orthorhombic ClI₃K₄ [Cmmm]; r2SCAN+rVV10 shifted to the HSE06 gap; n(0): 1.69; optical dielectric constant: 2.85; refractive index n (λ = 589 nm): 1.72; long-wavelength birefringence: 0.003; birefringence at a wavelength of 589 nm: 0.003; Abbe number (ν_d): 30
Na2Ga2TeSe3 [C2]; r2SCAN+rVV10 shifted to the HSE06 gap; n(0): 2.36; optical dielectric constant: 5.56; refractive index n (λ = 589 nm): 2.53; long-wavelength birefringence: 0.110; birefringence at a wavelength of 589 nm: 0.117; absorption threshold for vertical transitions at α = 1 μm⁻¹: 2.84 eV